DFT results

With r2SCAN, we obtain for Mg$_{6}$CdZnO$_{8}$ (space group P4/mmm) a highest longitudinal-optic (LO) polar mode frequency of 708 cm-1.

Calculations on BaAu (space group Pnma) with r2SCAN yield a T$_{c}$ assuming an effective Coulomb repulsion μ* of 0.10 of 0.14 K and a T$_{c}$ assuming an effective Coulomb repulsion μ* of 0.16 of 0.00 K.

Calculations on GaVO$_{4}$ (space group I-4) with r2SCAN yield a second-order elastic constant C$_{11}$ of 31.6 GPa, a second-order elastic constant C$_{12}$ of -15.7 GPa, a second-order elastic constant C$_{13}$ of 6.4 GPa, a second-order elastic constant C$_{33}$ of 38.8 GPa, a second-order elastic constant C$_{44}$ of 4.5 GPa and a second-order elastic constant C$_{66}$ of 12.9 GPa.

With r2SCAN, we obtain for FeSbSe (space group P2$_{1}$/c) a highest longitudinal-optic (LO) polar mode frequency of 348 cm-1.